Calculated properties

Compound & Space group & System & Theory & Result & measured \\
\hline
B2NSb & P-6m2 & - & rev-vdW-DF2 & V/N 16 Å³/atom & - \\
InS (indium sulfide) & P6_3/mmc & optimized from the NiAs prototype & PBE+D3(BJ) & mass density 5.494 g/cm^3; average nearest-neighbor distance 2.820 angstrom; cell length a 3.819 angstrom; lattice parameter c 7.030 angstrom; minimum nearest-neighbour distance for In 2.820 angstrom & InS (Pnnm): density = 5.18 g/cm³ \\